[r²SCAN+U+rVV10] Cu2TiSi4O12 [#12]: shear modulus = 28 GPa, Young's modulus = 72 GPa
[r2SCAN] La7AcZr6N14 [#148]: formation energy = -1.66 eV per atom